Calculated properties

r2SCAN with HSE06 band edges predicts that interstitial Ti in InAl3P4 (P-43m) (an ordered alloy) (remark: a lower state may be missing; less sure for a partly filled d or f shell; the host's gap may be too narrow) has a (+/2+) defect level above the top of the valence band of 0.88 eV and a (+/2+) defect level below the bottom of the conduction band of 1.52 eV.